First-principles data

At the RPBE level, a single Mo adatom on the Mo_0.75Ni_0.25 surface alloy on Mo(110) (alloyed in the top layer only) (remark: the same calculation in r2SCAN+rVV10 missed its lab check on metal adatoms; the added element's arrangement is assumed) shows an adsorption energy from the free atom (negative if bound) of -4.740 eV.